DFT results

DD-PBE0 on HSE06 geometries gives the (H(i)–Nb(Hf)) defect complex in monoclinic HfO2 [P21/c, #14] (charge -1, spin 1/2, about C1 symmetry, nucleus: Nb with 1 H at 1.76 Å and 7 O at 2.08 to 2.32 Å, part of the defect and with the most spin) (remark: transition-metal guests' couplings missed their lab check; much of the isotropic part may be the PAW potential's error; the PAW potential put a test molecule's isotropic part far off; the orbital term is left out, and may be large) a ⁹³Nb Fermi contact hyperfine coupling a_iso of -305 MHz.